We ran r2SCAN+rVV10 on ordered VS₁.₅Te₀.₅ (No. 156) (at the lattice parameters of Mo₂S₃Te) and found that its DOS within ~0.2 eV of E_F is 0.322 states/eV per atom, its spin polarization P close to the Fermi level is -73.96 % and its maximum site-projected spin moment is 0.997 Bohr magnetons.

When Sc₂GaAlN₄ (No. 8) is calculated with CHGNet 0.3.0 (machine-learned potential), the atomic volume is 10.4 Å³/atom.